[PBEsol on rescaled r2SCAN geometries] MoC (P-6m2), F trapped at a vacancy of C (remark: not checked against measurements): log₁₀(N_vac/N_host) for a trapped F fraction of 0.5 at T = 100 °C = -62.0, log₁₀(N_vac/N_host) for a trapped F fraction of 0.5 at T = 400 °C = -34.3, log₁₀(N_vac/N_host) for a trapped F fraction of 0.5 at T = 800 °C = -21.4
[DFT (r2SCAN)] Pd (palladium) (Fm-3m, #225), F–vacancy complex (remark: not checked against measurements; run without spin, though r2SCAN would give the crystal moments): log₁₀(N_vac/N_host) for a trapped F fraction of 0.5 at T = 100 °C = -33.1, log₁₀(N_vac/N_host) for a trapped F fraction of 0.5 at T = 400 °C = -19.3, log₁₀(N_vac/N_host) for a trapped F fraction of 0.5 at T = 800 °C = -12.9